DFT results

hexagonal LiBiO2 [P63/mmc] / N12-SX / computed band-gap energy: 1.61 eV